- reaction Ru(cymene)(tmm)* → Ru(cyclo[C(C(CH3)2)CHCHC(CH3)CHCH])(tmm)* + H* on Ru(0001) precovered with 1.9 tmm per nm², 1.59 nm² cell, cymene: p-cymene, tmm: trimethylenemethane: harmonic transition-state theory on optB88-vdW//rev-vdW-DF2 (remark: the same calculation in rev-vdW-DF2 missed its lab check on clean surfaces' barriers; the barrier may be too high, as the path starts above the reactants' lowest state; may be too fast, as any rise to the separated fragments isn't counted) lg(k_fwd/s⁻¹) at 200 °C -1.0, lg(k_fwd/s⁻¹) at 300 °C 1.2, lg(k_fwd/s⁻¹) at 400 °C 2.9
- CuAl2 in I4/mcm, self-supporting film (orientation (101), thickness 1.12 nm), atomic layers: 18, termination: Al on Cu (both surfaces), as-cut outer layer spacing: 0.34 Å, adsorbate: O (ordered, top surface), coverage: 4.3 atoms/nm²: RPBE on rescaled r2SCAN geometries (remark: not checked against measurements; for the clean film: partly reconstructed from the ideal cut) oxygen adsorption energy ΔE_ads per adatom (referenced to ½ O2, negative if favorable, without zero-point correction) -3.25 eV
- short-circuited WN(0001)/ZrO2(001)/WN(0001) capacitor with a polar Pca2_1 film and N-terminated electrodes, MFM stack with abrupt interfaces, single-domain FE of 8 cation layers, NiAs-type WN strained to the FE lattice, P counted from nonpolar cubic fluorite: self-consistent HSE06 on r2SCAN+rVV10 geometries (remark: the same calculation in HSE06 missed its lab check; the electrode is strained by up to 6.8%; an electrode reconstructed; a hybrid is unreliable in the metal) conduction-band offset from the electrode Fermi level (P away from the interface) 1.61 eV, hole SBH at the interface on the head side of the polarization vector 1.77 eV
- the reaction SiH2Cl2* → SiHCl2* + H* on Si-terminated NbSi2(10-12) precovered with 6.5 Br per nm², 1.53 nm² cell: rev-vdW-DF2 (remark: this method missed its lab check on clean surfaces' barriers; the surface itself rearranges; an adsorbed state may be short-lived; the layer rearranges into a higher form than its reference, and a lower one may exist) Ea from the adsorbed reactant 1.08 eV
- ZrAl in Cmcm, complex formed by a N interstitial and an Al vacancy, in a hole beside the vacant site: r2SCAN + defect scattering theory (remark: not checked against measurements) direction-averaged residual resistivity per atomic percent in the dilute limit 32.3 μΩ cm per at.%, dilute-limit defect resistivity per at.% for current along a 13.4 μΩ cm per at.%, dilute-limit defect resistivity per at.% for current along b 45.6 μΩ cm per at.%, residual resistivity increase per at.% of defects along [001], dilute limit 37.9 μΩ cm per at.%
- a free-standing (01-11) film of 6 cation layers cut from hexagonal (P-3m1) La2O3, indexed on a 3.9 × 3.9 × 6.1 Å cell, 2×1 cell, with 3 HF taken up on each face per 55 Å² cell: r2SCAN+rVV10 (remark: not checked against measurements) average M–OH bond length for surface OH coordinated to 2 cations 2.52 angstrom, average net charge from Bader analysis of surface OH attached to 2 metal centers -0.74 e, average M–H2O bond length for surface H2O coordinated to 2 cations 2.78 angstrom, average net charge from Bader analysis of surface H2O attached to 2 metal centers -0.01 e
- amorphous indium zinc oxide with an atomic In:Zn ratio of 1:5, O atom (bonded to 1 In and 3 Zn at 1.95 to 2.29 Å), melt-quench model no. 6, without defects: HSE06 on r2SCAN geometries (remark: such values missed their lab check; a learned potential made the glass) oxygen-17 quadrupolar coupling C_Q -2.99 MHz
- monoclinic ZrO2 in P2_1/c, Se substituting for O, O sublattice position coordinated by 4 Zr atoms, mean separation 2.21 Å, total spin magnetization 1 μB (charge state +5), 0 μB (charge state +4): HISS (remark: it has rearranged away from the named sites; one charge is never the lowest (negative U); an unsure charge correction; the host itself traps this carrier about as well; this method missed its lab check) (+5/+4) charge transition level above the VBM 0.63 eV, (+5/+4) charge transition level below the CBM 5.51 eV
- amorphous InGaZnO4 (cooled at 3 K/ps), Zn atom (bonded to 4 O; 2.37 Å from the defect) at interstitial H (charge -1; as a hydroxyl; nearest metals Ga at 2.3 Å, Zn at 2.4 Å, Zn at 2.5 Å, Zn at 2.6 Å and In at 2.6 Å): r²SCAN (remark: such values missed their lab check; a learned potential made the glass; it may ionize in a larger cell; metals trap two of the electrons, and in HSE06 such forms are almost never as stable as charge +1) electric quadrupole interaction constant C_Q(⁶⁷Zn) -11.3 MHz, η (EFG) 0.64
- Cl at the coincidence boundary between Ru (0001) and hexagonal wurtzite AlN (000-1) terminated by N, A = 0.76 nm² per solute, coincidence lattice of 4:3 surface meshes, azimuthal rotation 30°, AlN strained by 0.5% and 0.5%: r²SCAN (remark: not checked against measurements; an idealized interface, with no sites tried inside the AlN) ΔE_seg for the most stable segregation site, bulk Ru substitutional reference (negative = attractive) -2.21 eV
- amorphous In-Ga-Zn oxide (In:Ga:Zn = 3:1:2), Zn atom (bonded to 4 O; 3.68 Å from the defect) at interstitial H (charge +1; as a hydroxyl; nearest metals Zn at 2.4 Å, In at 2.5 Å, Zn at 2.7 Å, In at 2.8 Å and Ga at 2.8 Å): r²SCAN (remark: not checked against measurements; a learned potential made the glass; without the cell's charged background, about 0.2 eV higher per unit of positive charge; with the core hole its sign may differ) initial-state contribution to the Zn 1s binding energy shift from the average over Zn atoms in the defect-free film 0.32 eV, defect-induced initial-state shift in the Zn 1s binding energy of the same atom 0.06 eV
- AlH2(Me-amd) adsorbed on Al-terminated Ni2Al3(10-11), Me-amd: N,N'-dimethylacetamidinate: rev-vdW-DF2 carbon–carbon bond length in the adsorbate 1.53 angstrom, maximum Al-H bond length within the adsorbate 1.77 angstrom
- SiCl4* scission to SiCl3* + Cl* on Si-terminated NiSi2 (111) precovered by 8.7 Cl nm⁻², cell cross-section 1.15 nm^2: rev-vdW-DF2 (remark: this method missed its lab check on clean surfaces' barriers; the barrier may be too high, as the path starts above the reactants' lowest state; the surface itself rearranges; the layer rearranges into a higher form than its reference, and a lower one may exist; the barrier may be too low, as DFT didn't follow the whole path) transition-state level on the energy profile, with the gas-phase reactant as zero 2.63 eV
- Q³ α-cristobalite SiO2(101) surface (4.9 SiOH nm⁻²), those unreacted O-H bonds that were held in place (5 per cell) around the step O-H* + InMe3 → O-InMe2* + CH4, supercell cross-section 1.6 nm²: finite-field PBEsol (remark: not checked against measurements; each bond is taken as a local mode) combined infrared band strength of their stretches prior to the step, for polarisation normal to the surface 35 km/mol
- 4H-SiC in P6_3mc, complex formed by O substituting for C and S substituting for C, 4H polytype, charge +1, spin 1/2, on the hexagonal site of C and the hexagonal site of C, about C1 symmetry, nucleus: S with 4 Si at 2.15 to 2.48 Å, part of the defect, 3.61 Å from the atom with the most spin: HSE06 (remark: probably depends on the cell's size; sensitive to the k-mesh; the isotropic part lacks core polarization) isotropic ³³S hyperfine constant 3.25 MHz, ³³S axial hyperfine coupling constant b (where A∥ = a + 2b) 1.39 MHz
- amorphous In-Ga-Zn-O (In:Ga:Zn = 5:1:6), In atom (bonded to 5 O; to 6 O without the defect; 2.47 Å from the defect) at an O vacancy holding one H (charge +1; as H on metal; the missing O was bonded to 2 In and 2 Zn; nearest metals Zn at 1.7 Å, In at 2.0 Å, In at 2.6 Å, Zn at 2.8 Å and Zn at 3.0 Å): r²SCAN (remark: not checked against measurements; a learned potential made the glass; without the cell's charged background, about 0.2 eV higher per unit of positive charge; with the core hole its sign may differ) initial-state contribution to the In 1s binding energy shift from the average over In atoms in the defect-free film -0.03 eV, defect-induced initial-state shift in the In 1s binding energy of the same atom -0.03 eV
- Aurivillius-phase SrBi2Ta2O9 in Cmc2_1, Mn substituting for Sr: r2SCAN with HSE06 band edges (remark: a further charge may be stable; this method missed its lab check) lowest stable charge state 0.00 e
- a shorted capacitor of polar (Pca21) ZrO2 (001) between W(110) electrodes, 8 cation planes thick, bcc W strained to fit the film, abrupt single-domain model, polarization counted from cubic fluorite, with 1/2 O removed and 1/2 N added for each outermost cation at its top interface: PBEsol with a finer k-mesh on r2SCAN+rVV10 geometries (remark: not checked against measurements) energy difference between polarization states (up minus down) -0.01 J/m^2
- cubic ZnS (F-43m) with Al on 6.25% of the Zn sites (1.6×10²¹ cm⁻³), periodic array of neutral dopants, at the undoped r2SCAN lattice, no spin-orbit coupling: TASK on r2SCAN geometries (remark: the same calculation in HSE06 missed its lab check; the Fermi level is uncertain; the sampled k-points may miss some valleys) Fermi level with the valence band maximum set to zero 4.779 eV, shift of the absorption edge to higher energy 1.098 eV
- ZrSiO4 in I4_1/amd, oxygen divacancy, spin-1/2 center with charge -1 and roughly C2 symmetry: DD-PBE0 on HSE06 geometries (remark: this charge is never the stable one) spin population summed over all O atoms 0.20 electrons, spin population summed over all Si atoms 0.03 electrons, spin population summed over all Zr atoms 0.77 electrons
- NbN in P-6m2, vacancy-mediated migration of K, substitutional on the Nb site, paired with a Nb vacancy, chemical potentials limited by the elemental phases or spontaneous vacancy formation, competing compounds neglected: RPBE on r2SCAN geometries (remark: the same calculation in r2SCAN missed its lab check; a structure wasn't relaxed in its final electronic state; diffusion in real samples may be far faster) Q with thermal equilibrium vacancies (Nb-rich limit) 5.19 eV, Q with thermal equilibrium vacancies (N-rich limit) 3.28 eV
- As2Se3 with an amorphous structure, one NH3 molecule, most stable location in one simulation box, center-to-nearest-atom distance in undisturbed glass: 2.97 Å, shortest contact: N···As 2.64 Å: r2SCAN on r2SCAN+rVV10 geometries (remark: not checked against measurements; a learned potential made the glass) E_sol (vs. free gas, < 0 if bound) -0.29 eV
- amorphous Ga-Zn oxide (Ga:Zn = 1:2), O atom (bonded to 1 Ga and 2 Zn; 2.69 Å from the defect) at an O vacancy (charge 0; the missing O was bonded to 1 Ga and 3 Zn; nearest metals Zn at 1.4 Å, Ga at 1.7 Å, Zn at 1.9 Å, Zn at 2.4 Å and Zn at 3.4 Å): HSE06 on r2SCAN geometries (remark: such values missed their lab check; a learned potential made the glass) oxygen-17 quadrupolar coupling C_Q 4.29 MHz
- reaction Co(Me-amd)2* → Co(CH3NC(CH3)NCH2)(Me-amd)* + H* on Co/Si-terminated CoSi2(110), Me-amd: N,N'-dimethylacetamidinate: RPBE//rev-vdW-DF2 Ea from the adsorbed reactant 1.04 eV, transition-state level on the energy profile, with the gas-phase reactant as zero 0.53 eV
- near-interface N vacancy with incorporated O in the Si3N4/Si(001) stack, 2.1 Å into the a-Si3N4 from interface 1: HISS (remark: one site in one model; a lower state of another sort isn't counted; not checked against measurements) energy change on passivation, with atoms exchanged with O2 molecules and the Fermi level at the centre of the silicon band gap (negative if energy is released) -6.35 eV, passivation energy ΔE_pass with H2O as precursor and H2 as by-product (negative = exothermic), EF at midgap of Si -3.59 eV
- (10-10) surface of GaN, capped with one NH2 per top-layer Ga and one H per top-layer N, after uptake of 4.1 HCl per nm², 0.99 nm^2 surface supercell: RPBE//r2SCAN+rVV10 change in vacuum level on surface modification, aligned to the potential in the slab interior 2.41 eV
- the gas-phase protolysis Si(CH3)3(N(CH3)2) + CH3C(O)OH → Si(CH3)3(OC(CH3)(O)) + HN(CH3)2: r2SCAN-D4//ωB97X-D3(BJ) H(products) − H(reactants) at 298 K -51.2 kJ/mol
- bilayer of SnSSe (Se-Sn-S from the bottom) on SnSSe (S-Sn-Se from the bottom) sliding from AbC AcB to AbC BaC stacking, stacking notation starts at the bottom, capitals mark anions: LDA (remark: not checked against measurements) energy per unit length of a shear soliton (FK model) 0.876 eV/nm, tensile domain-wall energy per unit length in the FK model 1.428 eV/nm, FK-model width of a tensile domain boundary 4.82 nm
- gas-phase reaction of Pt(CH3)2 with HF giving the oxidative-addition product PtH(CH3)2F: ωB97M-V//ωB97X-D3(BJ) (remark: this method missed its lab check on activation energies) enthalpy of activation at 298 K (singlet pathway, from separated reactants) 51.5 kJ/mol
- the aqueous cleavage of the Si-N bond of Si(NH2)3-NH2 (a cluster model of silicon nitride) by acid hydrolysis with H3O⁺, no further explicit waters, etchant at 1 mol/L, associative path: ωB97M-V/SMD//B3LYP-D4 (remark: this method missed its lab check; the change with temperature is unreliable; with so few waters the barrier may be far off; ωB97M-V's Si-N barriers are far below those from measured etch rates) Gibbs free energy of activation ΔG‡ at 80 °C for the greatest climb from the reactants or any previously reached minimum 64.4 kJ/mol, log10 of the Eyring rate constant per bond (s⁻¹) at 80 °C and 1 M etchant 3.3, Gibbs free energy of activation ΔG‡ at 160 °C for the greatest climb from the reactants or any previously reached minimum 67.8 kJ/mol, log10 of the Eyring rate constant per bond (s⁻¹) at 160 °C and 1 M etchant 4.8
- SiO2-on-Si3N4 structure, N atom (bonded to 3 Si at 1.68 to 1.77 Å; bonded to the added Si; 6.5 Å into the amorphous Si3N4 from the other interface) at interstitial Si (charge 0; 6.6 Å into the amorphous Si3N4 from the interface) in a stack: PBEsol ΔSCF on HSE06 geometries (remark: atoms' shifts narrowly missed their lab check; one small model of the interface; includes a wider rearrangement of the stack; a bond of the stack has broken) final-state shift ΔEFS(N 1s) vs. the mean line inside a-Si3N4 without the defect 0.05 eV
- amorphous In-Ga-Zn-O (In:Ga:Zn = 1:2:1), O atom (neighbours Ga at 1.82 Å (which has 4 O), Ga at 1.84 Å (5 O), Ga at 2.08 Å (5 O)), melt-quench model no. 6, without defects, 1 eV smearing, energy calibration from the experimental ZnO peak position: r2SCAN with half a core hole (remark: such values missed their lab check; a learned potential made the glass) O K-edge onset energy (σ = 0.25 Mb) 532.95 eV, absorption-weighted mean photon energy ⟨E⟩ at the O K edge from 528 to 548 eV 539.46 eV, O K-edge NEXAFS peak position (1st of 2) 537.2 eV, absorption peak position E_peak at the O K edge (peak 2 of 2) 545.2 eV